Computed values

orthorhombic CsLaTe2 (Cmcm, No. 63)
functional: r2SCAN+rVV10
theoretical band gap: 1.93 eV

K3Li4Ba4Zn4GaF24 (R3m)
functional: r2SCAN meta-GGA
shear modulus: 36 GPa
Young's modulus: 91 GPa

CuMnSe2 (I-42d), (111) surface
functional: r2SCAN meta-GGA
surface energy: 0.46 J/m²

monoclinic Mn4Sn4W (C2/m, No. 12)
functional: r2SCAN meta-GGA
remark: the magnetic order is undecided
net moment: 0.06 μB per atom

tetragonal CoGaPt2 (I4/mmm, No. 139), (112) surface
functional: r2SCAN meta-GGA
work function: 4.90 eV

orthorhombic AsCs3GeLi2P2 (Cmcm, No. 63)
functional: rev-vdW-DF2
volume: 30.0 Å³ per atom

orthorhombic IO4Sr2V (Pbcm, No. 57)
functional: r2SCAN meta-GGA
hole self-trapping energy: 0.54 eV
depth of the self-trapped hole's level: 1.64 eV

tetragonal AlFO4Sr3 (I4/mcm, No. 140)
functional: HSE06 hybrid DFT
theoretical band gap: 5.91 eV

tetragonal ordered Ta0.5Nb0.5 (P4_2/mmc, No. 131), (221) surface
functional: r2SCAN meta-GGA
work function: 3.77 eV

trigonal P3S6Tm4Y3 (P31m, No. 157)
functional: HSE06 hybrid DFT
remark: 4f levels left out
theoretical least direct gap: 2.11 eV
theoretical band gap with spin-orbit coupling: 1.04 eV

cubic N4Y3Zr (Pm-3m, No. 221)
functional: r2SCAN meta-GGA
volume: 13.9 Å³ per atom

HgZn2Si3As6 (C2), (30-2) surface
functional: r2SCAN meta-GGA
ionization potential: 5.25 eV